{"compound": "MgB2SiN4", "space_group": "I-42m", "method": "r2SCAN", "modulus of rigidity (Hill average) [GPa]": 171.7, "modulus of elasticity (Hill average) [GPa]": 425.1, "C11 [GPa]": 413.5, "C12 [GPa]": 187.8, "C13 [GPa]": 189.1}
{"compound": "Sn7Ge4Pb", "space_group": "P3m1", "method": "OFR2", "remark": "doubtful: it includes the strain energy of another functional's geometry", "formation energy per atom [eV atom⁻¹]": 0.07}
{"compound": "Cd5Pb2Se7", "space_group": "R3m", "method": "HSE06", "calculated min. direct gap [eV]": 1.669}
{"compound": "MgMnSe2", "space_group": "P-4m2", "system": "at 1.5 GPa", "method": "PBEsol+SOC", "calculated Eg [eV]": 0.57}
{"compound": "Sr8CuN4", "space_group": "R-3m", "method": "N12", "calculated Eg [eV]": 0.00}
{"compound": "Fe2CoMn3", "space_group": "P2/m", "method": "optB88-vdW+SOC", "remark": "not the ground state; doubtful", "electronic DOS in a window of about ±0.2 eV centered on the Fermi energy [states/eV per atom]": 1.503}
{"compound": "Sr2RhCdN", "space_group": "P4/mmm", "system": "under uniaxial strain of -1% in the [001] direction", "method": "SevenNet-l3i5 (machine-learned potential)", "volume per atom [Å³/atom]": 23.6}
{"compound": "Si6H12N3OP", "space_group": "R3m", "method": "MS1", "remark": "doubtful: it includes the strain energy of another functional's geometry", "formation energy per atom [eV atom⁻¹]": -0.34}
{"compound": "GaMnIr2", "space_group": "P4/mmm", "system": "spins parallel", "method": "LDA", "electronic DOS in a window of about ±0.4 eV centered on the Fermi energy [states/eV per atom]": 0.460, "largest local magnetic moment (spin contribution) [Bohr magnetons]": 3.283}
{"compound": "CsTlPdSe2", "space_group": "Imm2", "method": "TASK", "remark": "doubtful", "reciprocal of the direction-averaged inverse hole effective mass [mₑ]": 1.486}
{"compound": "C2H4Sb4", "space_group": "P21/c", "system": "-1% equibiaxial strain in (010)", "method": "rVV10", "volume per atom [Å³/atom]": 18.3}
{"compound": "BaRuPF", "space_group": "P4/nmm", "method": "r2SCAN", "volume per atom [Å³/atom]": 19.5}